DFT results

A (101) slab of titanium aluminum antimonide (Ti<sub>5</sub>AlSb<sub>2</sub>) (I4/mcm) (4.6 Å film) was studied in vdW-DF-cx (remark: doubtful: it includes the strain energy of another functional's geometry), where its surface formation energy equals 1.81 J/m².
Within r2SCAN-L, a (11-20)-oriented CsBrF<sub>6</sub> surface (R-3m) (8.6 Å film) (remark: doubtful: it includes the strain energy of another functional's geometry) is found to have a surface formation energy of 0.12 J/m².
Within r²SCAN, the (11-20) surface of Mg2HgZn2Se5 (R3m) (6.2 Å film) is found to have a surface formation energy of 0.42 J/m².
Within HISS, a (100)-oriented intermetallic Pt<sub>5</sub>Al surface (C2/m) (5.7 Å film) (remark: doubtful: it includes the strain energy of another functional's geometry) is found to have a surface formation energy of 1.70 J/m².
a (110)-oriented BaSiF<sub>6</sub> surface (Fm-3m) (6.0 Å film) was studied in GGA-PBEsol, where its surface formation energy equals 0.44 J/m².
a (110)-oriented Heusler TiFe<sub>2</sub>Al surface (8.1 Å film) was studied in TM (remark: doubtful: it includes the strain energy of another functional's geometry), where its surface formation energy equals 2.94 J/m².
Within r2SCAN+D3(BJ)-ATM, the (100) surface of Ca3PdZn8 (C2/m) (8.7 Å film) is found to have a surface formation energy of 1.04 J/m².
a (001)-oriented intermetallic Nb<sub>2</sub>Mo surface (I4/mmm) (9.7 Å film) was studied in WC (remark: doubtful: it includes the strain energy of another functional's geometry), where its surface formation energy equals 2.84 J/m².
Within GGA-PBEsol, a (010) slab of magnesium niobium oxide (Mg<sub>2</sub>Nb<sub>2</sub>O<sub>7</sub>) (C2/m) (13.1 Å film) is found to have a surface formation energy of 0.70 J/m².
The (110) surface of VCr (Imma) (3.5 Å film) was studied in PET-OMat-S (machine-learned potential), where its surface formation energy equals 2.96 J/m².
Within GGA-PBEsol, a (11-20) slab of magnesium zinc nitride (MgZn<sub>2</sub>N<sub>2</sub>) (P-3m1) (9.9 Å film) is found to have a surface formation energy of 1.65 J/m².
a (100)-oriented intermetallic Mn<sub>5</sub>ZnGa<sub>2</sub> surface (I4/mmm) (7.5 Å film) was studied in r²SCAN (remark: doubtful), where its surface formation energy equals 1.32 J/m².
Within HSEsol, a (100)-oriented Al<sub>2</sub>BP<sub>2</sub>As surface (I-4m2) (9.1 Å film) (remark: doubtful: it includes the strain energy of another functional's geometry) is found to have a surface formation energy of 0.91 J/m².
Within r²SCAN, a (110)-oriented intermetallic CoPtCu<sub>2</sub> surface (P4mm) (5.6 Å film) is found to have a surface formation energy of 1.96 J/m².
Within r2SCAN+SOC, a (11-20) slab of radium tungsten fluoride (RaWF<sub>6</sub>) (R-3m) (7.6 Å film) is found to have a surface formation energy of 0.24 J/m².
a (001)-oriented tetragonal PdF<sub>2</sub> surface (3.5 Å film) was studied in GGA-PBEsol, where its surface formation energy equals 0.59 J/m².
The (010) surface of Al2NP (Cm) (8.7 Å film) was studied in r²SCAN, where its surface formation energy equals 0.98 J/m².
a (11-20)-oriented V<sub>4</sub>InC<sub>2</sub>As surface (P-6m2) (7.6 Å film) was studied in HISS (remark: doubtful: it includes the strain energy of another functional's geometry), where its surface formation energy equals 2.35 J/m².
Within r2SCAN+D3(BJ)-ATM, a (001) slab of potassium lithium oxide (KLiO) (Cmce) (6.4 Å film) is found to have a surface formation energy of 1.01 J/m².
a (100)-oriented intermetallic CaPtCuGa<sub>2</sub> surface (I-4m2) (6.2 Å film) was studied in PET-OMAD-S (machine-learned potential), where its surface formation energy equals 1.01 J/m².
A (11-20) slab of rubidium sodium rhodium bromide (Rb<sub>2</sub>NaRhBr<sub>6</sub>) (P-3m1) (11.0 Å film) was studied in vdW-DF-cx (remark: doubtful: it includes the strain energy of another functional's geometry), where its surface formation energy equals 0.25 J/m².
Within HSEsol+SOC, a (110)-oriented intermetallic TiTaMoRh surface (F-43m) (4.4 Å film) (remark: doubtful: it includes the strain energy of another functional's geometry) is found to have a surface formation energy of 2.85 J/m².
a (100)-oriented Rh<sub>5</sub>Ge<sub>2</sub>Si surface (Pbam) (8.1 Å film) was studied in HISS (remark: doubtful: it includes the strain energy of another functional's geometry), where its surface formation energy equals 1.95 J/m².
a (100)-oriented intermetallic HfPt<sub>3</sub>Pd<sub>4</sub> surface (Immm) (9.8 Å film) was studied in BEEF-vdW (remark: doubtful: it includes the strain energy of another functional's geometry), where its surface formation energy equals 1.78 J/m².
Within DFT-LDA, a (110)-oriented intermetallic CuAl<sub>5</sub> surface (Pmmm) (6.7 Å film) (remark: doubtful: it includes the strain energy of another functional's geometry) is found to have a surface formation energy of 0.98 J/m².
Within MACE-MPA-0 (machine-learned potential), a (0001)-oriented intermetallic Ta<sub>2</sub>W<sub>5</sub> surface (R-3m) (19.3 Å film) is found to have a surface formation energy of 3.72 J/m².
Within GGA-PBEsol, a (110)-oriented intermetallic Ba<sub>3</sub>Ag<sub>4</sub>Sn<sub>2</sub> surface (C2/m) (8.9 Å film) is found to have a surface formation energy of 0.78 J/m².
a (110)-oriented intermetallic LiMoOsAl surface (F-43m) (6.4 Å film) was studied in r²SCAN, where its surface formation energy equals 2.48 J/m².
Within GGA-PBEsol, a (010)-oriented ordered Mg<sub>0.25</sub>Zn<sub>0.75</sub>Se<sub>0.25</sub>Te<sub>0.75</sub> surface (Cm) (8.5 Å film) is found to have a surface formation energy of 0.28 J/m².
a (110)-oriented KHSeO<sub>3</sub> surface (P-1) (10.0 Å film) was studied in r2SCAN+D4, where its surface formation energy equals 0.33 J/m².
Within MACE-MPA-0 (machine-learned potential), a (010)-oriented B<sub>3</sub>PAsSb surface (Cm) (3.4 Å film) is found to have a surface formation energy of 0.72 J/m².
Within r2SCAN+D3(BJ)-ATM, a (100)-oriented Sr<sub>2</sub>ScO<sub>3</sub>F surface (P4/nmm) (10.1 Å film) (remark: doubtful: it includes the strain energy of another functional's geometry) is found to have a surface formation energy of 1.00 J/m².